Calculated properties

According to DFT (r2SCAN), MnVF₆ (P2₁/c) has a calculated band gap Eg of 0.43 eV.
According to G0W0 with spin-orbit coupling, CsPbF3 (R3c) has a calculated band gap Eg of 5.15 eV.
At the DFT (PBE) level, RbWF₆ (rubidium hexafluorotungstate(V)) (R3̄m) shows a calculated band gap Eg of 0.15 eV.
According to hybrid DFT (HSE06), beta-molybdenum disilicide has a calculated band gap Eg of 0.54 eV.
According to hybrid DFT (HSE06), NaZnAuO₂ (P4/nmm) has a calculated band gap Eg of 1.67 eV.
At the DFT (r2SCAN) level, CoNiP (F4̄3m) shows a calculated band gap Eg of 0.00 eV.
At the r²SCAN+rVV10 level, Rb2AgBSe4 (P-1) shows a calculated band gap Eg of 1.57 eV.
At the hybrid DFT (HSE06) level, LuAgSe₂ (P2₁2₁2₁) shows a calculated band gap Eg of 2.01 eV.
According to hybrid DFT (HSE06), Cs₂AuP (Cmcm) has a calculated band gap Eg of 1.35 eV.
At the hybrid DFT (HSE06) level, NbBr₂Cl₂ (Immm) shows a calculated band gap Eg of 2.02 eV.
At the DFT (r2SCAN) level, Mn₅Fe₆Cu₃ (P4mm) shows a calculated band gap Eg of 0.00 eV.
At the r²SCAN+U level, SrCu2FeO4 (P42/mmc) shows a calculated band gap Eg of 0.00 eV.
At the hybrid DFT (HSE06) level, BiB₂O₃F₃ (P1) shows a calculated band gap Eg of 7.18 eV.
According to DFT (PBE), LaPdTe (P6₃/mmc) has a calculated band gap Eg of 0.00 eV.
According to DFT (PBE), LaSc(BO₃)₂ (P3̄1c) has a calculated band gap Eg of 4.53 eV.
According to DFT (r2SCAN), Fe₆Al₂C (Fm3̄m) has a calculated band gap Eg of 0.00 eV.
At the r²SCAN+rVV10 level, Li₂Pt(OH)₆ (lithium hexahydroxoplatinate(IV)) (P312) shows a calculated band gap Eg of 2.50 eV.
At the DD-RSH-CAM with spin-orbit coupling level, K₄TeO₅ (I4) shows a calculated band gap Eg of 6.11 eV.
According to hybrid DFT (HSE06), half-Heusler HfPtSn has a calculated band gap Eg of 1.22 eV.
At the PBE0 level, Cs₂HfF₆ (cesium hexafluorohafnate) (P3̄m1) shows a calculated band gap Eg of 10.15 eV.
According to DFT (r2SCAN), GaAlS2 (P212121) has a calculated band gap Eg of 2.34 eV.
At the hybrid DFT (HSE06) level, BAsTe₃ (R3c) shows a calculated band gap Eg of 1.37 eV.
At the DFT (r2SCAN) level, PdCu₂ (I4/mmm) shows a calculated band gap Eg of 0.00 eV.
At the HSE06 with spin-orbit coupling level, ordered Rb₀.₅K₀.₅AuTe (Pmma) shows a calculated band gap Eg of 1.27 eV.
At the hybrid DFT (HSE06) level, TiFeSb (P4/nmm) shows a calculated band gap Eg of 0.00 eV.
According to r²SCAN+U, CdFeF₆ (P1̄) has a calculated band gap Eg of 0.23 eV.
At the r²SCAN+U level, CrVO₃ (P1̄) shows a calculated band gap Eg of 1.17 eV.
According to DFT (PBE), LuAlO₃ (LuAP) (C2/c) has a calculated band gap Eg of 4.04 eV.
According to r²SCAN+rVV10, Ra₂BiO₃I (P4/nmm) has a calculated band gap Eg of 1.61 eV.
At the HSEsol level, Cs₂Ba₃GeCl₄ (Cmmm) shows a calculated band gap Eg of 0.00 eV.
According to hybrid DFT (HSE06), LuCmO₃ (R3c) has a calculated band gap Eg of 4.83 eV.
According to DFT (PBE), TmCoNi₃B₄ (C2) (no spin) (remark: 4f levels left out) has a calculated band gap Eg of 0.00 eV.